Simulation summary

[r²SCAN+rVV10] amorphous InGaZnO4, reaction Zn-O + H2O → Zn-OH + H-O of one molecule with one Zn-O bond, at one 2.06 Å bond picked as typical, with the attacked Zn bonded to 5 O, and the leaving O to 1 Ga, 1 Zn and 2 In at angles of 95°, 104° and 125° to the bond, before the molecule comes (remark: a learned potential made the glass): net Bader charge of the zinc atom under attack = 1.34 e, partial charge (Bader) on the leaving O = -1.28 e